First-principles data

| Compound | Space group | System | Method | Remark | Result |
|---|---|---|---|---|---|
| substrate-free HfO$_2$ film 6 cation layers thick, cut parallel to the (110) plane of the tetragonal P42/nmc crystal | - | orientation given for a 3.6 × 3.6 × 5.2 Å bulk cell, each surface carrying 2 adsorbed HCl per 26 Å² | one-shot HSE06 on r2SCAN+rVV10 orbitals and geometries | not checked against measurements; it may have no barrier to the lower form; sensitive to the arrangement of H; only metastable; the k-mesh can miss a band edge | ionisation energy I (mean of top and bottom faces) 8.72 eV; E$_{vac}$ − E$_{CBM}$ averaged over both faces 3.23 eV; computed E$_{gap}$ (counting any surface states) 5.49 eV |
| reduced-density amorphous InGaZnO$_4$ (ρ = 5.24 g cm⁻³) | - | Zn atom (bonded to 4 O; 2.03 Å from the defect) at an O vacancy (charge +2; the missing O was bonded to 1 Ga and 2 Zn; nearest metals Zn at 1.9 Å, Zn at 2.0 Å, Ga at 2.2 Å, Zn at 3.3 Å and Ga at 3.5 Å) | r²SCAN | such values missed their lab check; a learned potential made the glass | zinc-67 quadrupolar coupling C_Q 26.9 MHz; electric field gradient asymmetry parameter 0.28 |
| OH-terminated α-cristobalite SiO$_2$(101) with 4.9 OH nm⁻² as single silanols | - | reaction O-SiH2I* + NH2 → O-SiHI* + NH3 (hydrogen abstraction by a radical; following O-H* + SiH2I2 → O-SiH2I* + HI; the grafted Si is bonded to one O of the surface), simulation cell of area 1.63 nm² | r2SCAN+rVV10 | not checked against measurements; no other adsorption site was searched | adsorption energy E$_{ads}$ of the reactant (negative = exothermic) -0.59 eV |
| interstitial Sc in amorphous InGaZnO$_4$ | - | charge state +3, averaged over the lowest-energy site in each cell | r²SCAN | a learned potential made the glass | Bader charge on the Sc atom 2.12 e; total spin moment M$_{tot}$ 0 μB |
| Si$_2$H$_6$ adsorbed on the Ir(111) surface with 1.9 preadsorbed acetylacetonate ligands per nm² | - | 1.61 nm² cell, acac: acetylacetonate | r2SCAN+rVV10//rev-vdW-DF2 | the same calculation in rev-vdW-DF2 missed its lab check on clean surfaces; an adsorbed state may be short-lived; only a state on top of the layer, and a chemisorbed one may have been missed; it may split as it lands | binding energy to the surface (negative if bound) -0.28 eV |
| reactant complex of the gas-phase reaction Mo(MeCp)(CO)2(NO) + Si(NH2)4 → Mo(NH2)(CO)2(NO) + Si(NH2)3(cyclo[C(CH3)CHCHCHCH]) | - | singlet; second reactant: a molecular model of an amino group; surface modeled: silicon nitride | ωB97X-D3(BJ) | - | Mo–C separation for the bond that undergoes scission in the reaction 2.32 Å; MBO of the Mo–C bond that breaks in the reaction 1.83; Si–N separation for the bond that undergoes scission in the reaction 1.71 Å; MBO of the Si–N bond that breaks in the reaction 1.20; Mo–N distance (bond formed in the reaction) 3.98 Å; Mo-N Mayer bond order (bond formed by the reaction) 0.02 |
| CH$_3$NC(CH$_2$)NCH$_3$_ads → CH$_3$NC(CH$_2$)NCH$_2$_ads + H_ads on silicon-terminated NiSi$_2$(111) | - | - | r2SCAN+rVV10//rev-vdW-DF2 | the same calculation in rev-vdW-DF2 missed its lab check; the barrier may be too low, as DFT didn't follow the whole path | activation energy (E$_a$) relative to the adsorbed reactant state 1.20 eV |
| NH$_3$ adsorption on Si$_{0.5}$Ge$_{0.5}$(100), each dimer OH-terminated at Si and H-terminated at Ge, in an alternating (zigzag) arrangement along the row | - | undissociated, 0.82 molecules/nm² | RPBE-D3//r2SCAN+rVV10 | not checked against measurements; one random arrangement of the alloy | ΔE$_{ads}$ (negative means binding) -0.64 eV |
| single copper adatom on Mo(110) whose surface layer is a quarter Mn | - | - | transition-state theory on PBEsol | not checked against measurements; the added element's arrangement is assumed | k$_{hop}$ per path along the easiest direction (T = 25 °C) 250000 s⁻¹; k$_{hop}$ per path along the easiest direction (T = 100 °C) 6.2e+06 s⁻¹; k$_{hop}$ per path along the easiest direction (T = 250 °C) 2.4e+08 s⁻¹; k$_{hop}$ per path along the easiest direction (T = 400 °C) 1.8e+09 s⁻¹ |
| the gas-phase dissociative electron attachment e⁻ + Nb(NH2)4 → Nb(NH2)3⁻ + NH2 | - | - | ωB97M-V//ωB97X-D3(BJ) | not checked against measurements; a ground state's spin is unsure | minimum energy thermochemically required for the reaction at 0 K 3.83 eV |
| bare Ru(0001) slab | - | reaction [C4H9S]* + HfCp2Cl2 → Cl* + [C4H9S]Hf(C5H5)2Cl (HfCp2Cl2 = dichlorobis(cyclopentadienyl)hafnium) at a full inhibitor layer of butanethiol (bound by BuSH → C4H9S* + ½ H2; 5.7 per nm²), supercell area of 1.57 nm² | r2SCAN+rVV10 | not checked against measurements; from a constrained structure, not a true saddle | apparent barrier (transition state vs. separated reactants) 7.04 eV; activation barrier from the adsorbed state 7.61 eV |
| 3C-SiC:Ga (F-43m, [Ga] = 1.5×10²¹ cm⁻³, 3.12% of Si sites) | - | periodic dopants in charge state q = 0, undoped lattice parameters from r2SCAN, w/o SOC | HSE06 on r2SCAN geometries | not checked against measurements | hole Fermi energy (E$_v$ − E$_F$) with the acceptors replaced by host atoms and their holes compensated by jellium 0.173 eV |
| aqueous conversion of [Ta(C6H4O2)2(OH)(H2O)2] (pentagonal bipyramidal, singlet, ligand bound by 4 phenolic O) to [Ta(C6H4O2)2(OH)(H2O)] (octahedral, singlet, ligand bound by 4 phenolic O) | - | balanced by liquid water; ligand, in any protonation state: catecholate | PBE0-D3(BJ)/SMD//B3LYP-D4 with no outer waters | not checked against measurements | ΔG°(25 °C) -8.6 kJ mol⁻¹ |
| aqueous [CoCl(OH)(H2O)4]⁺ | - | octahedral, singlet | B3LYP-D4/C-PCM with no outer waters | a closed shell was kept, though an open one is lower; a species may have a lower form | length of the O–H bond to the most positive H atom 0.974 Å; zero-point energy (ZPE) 310.0 kJ mol⁻¹; coordination number of Co 6 |
| the reaction CH2CC* + O* → CHCC* + OH* on Co(0001) | - | - | optB88-vdW//rev-vdW-DF2 | the same calculation in rev-vdW-DF2 missed its lab check | activation energy E$_a$ (reference: reactants adsorbed separately) 1.35 eV |
| SrNi2Ge | P63/mmc | r2SCAN structure | r2SCAN+SOC + Boltzmann transport with a constant mean free path | the same calculation in r2SCAN missed its lab check; so anisotropic that a polycrystal's value can lie far from the mean | low-field Hall coefficient R$_0$ for H ∥ a at T = 295 K -1.71 ×10⁻¹⁰ m³/C; ordinary weak-field Hall coefficient at 295 K with the field along the c axis (negative for electron-like carriers) 0.432 ×10⁻¹⁰ m³/C; orientationally averaged weak-field ordinary Hall coefficient at 295 K -0.997 ×10⁻¹⁰ m³/C |
| amorphous In-Ga-Zn oxide (In:Ga:Zn = 1:2:1) | - | O atom (bonded to 1 Ga and 3 Zn at 1.93 to 2.02 Å), defect-free, quenched sample 4 | HSE06 on r2SCAN geometries | such values missed their lab check; a learned potential made the glass | ¹⁷O quadrupole coupling constant (C_Q) 1.50 MHz |
| Mo(CO)6 on β-Si3N4(0001) with surface coverages of 6.0 NH2/nm² and 6.0 NH/nm² | - | non-dissociative adsorption, θ = 0.67 nm⁻² | rev-vdW-DF2//r2SCAN+rVV10 | not checked against measurements | ΔE$_{ads}$ (negative means binding) -0.33 eV |
| rutile SnO2 | P42/mnm | Sb on Sn's site, charge +1 | r²SCAN | - | mean Bader charge per atom for 6 O atoms lying 2.0 Å from the defect center -1.27 e; mean Bader charge per atom for 2 Sn atoms lying 3.2 Å from the defect center 2.58 e; mean Bader charge per atom for 4 O atoms lying 3.6 Å from the defect center -1.28 e; mean Bader charge per atom for 3 Sn atoms lying 3.7 Å from the defect center 2.58 e |
| clean (2 × 1) Si(001) surface | - | gain peak (mostly the Si-H stretch of SiH bonded to three Si) in the infrared difference spectrum (after less before, reacting groups only, field normal to the surface, 20 cm-1 line width) of the step SiHCl3(g) → SiCl3* + H* (at the two atoms of one dimer (bare Si and bare Si)), simulation cell of 2.4 nm² | r2SCAN+rVV10 | the product may have lower forms | vibrational frequency in the harmonic approximation 2168 cm^-1 |
| clean cubic TaN(100) in a distorted geometry | - | C atom (in C3H9Si; bonded to 3 H and Si; C-Si 1.89 Å; one of 2 alike) of reacted SiMe3(NHSiMe3) (split into C3H10NSi (on Ta) and C3H9Si (on Ta)), adsorption density 0.65 nm⁻² | r2SCAN on r2SCAN+rVV10 geometries | the thin slab distorts; the surface is metastable, as it has a lower form; other products may be lower | ground-state partial charge on C from Bader analysis -0.73 e; Bader charge on core-ionised C, counting the hole's positive charge -1.39 e; increase in the adsorbate's Bader electron population with the core hole (an overestimate of the charge transfer) 0.52; spread of initial-state C 1s binding-energy shifts over like sites (maximum minus minimum) 0.12 eV |
| gas-phase DEA channel GeO(OH) + e⁻ → GeO + OH⁻ | - | - | r2SCAN-D4//ωB97X-D3(BJ) | not checked against measurements | minimum energy thermochemically required for the reaction at 0 K 0.20 eV |
| wurtzite ZnO | P63mc | In on Zn's site next to a vacancy of O, charge +1, atom: Zn with 3 O at 1.94 to 1.96 Å, 2.0 Å from the defect | PBEsol ΔSCF on r2SCAN geometries | such values missed their lab check, which had only other elements | ΔE$_B$(Zn 2p) relative to the perfect crystal 0.86 eV |
| gaseous WCl(NH2)⁺ | - | quartet, cation of: amidochlorotungsten | ωB97X-D3(BJ) | - | net atomic charge of tungsten in the Hirshfeld scheme 0.82 e; net atomic charge of chlorine in the Hirshfeld scheme 0.03 e; Hirshfeld fragment charge of the amide (NH2) ligand 0.16 e; Hirshfeld spin population on the W atom 2.92; Hirshfeld spin population on the Cl atom 0.08; Hirshfeld-integrated spin density on the amide (NH2) ligand 0.00 |